Simulation summary

Within r2SCAN+rVV10, the etch step (*Si)3Si(NH2) + HF(g) → (*Si)2SiF(NH2) + *SiH (HF breaking the Si-Si back bond) on Si(111), with one H on each top Si atom (1.15 nm² cell) is found to have a change in the slab's outward dipole per simulation cell on going from the unreacted surface to the saddle point of -0.12 e Å, a Hirshfeld charge on the reacting F atom at the transition state of -0.18 e, a Hirshfeld charge on the reacting H atom at the transition state of 0.01 e and an outward supercell dipole with surface-bound products minus that of the starting surface of -0.08 e Å.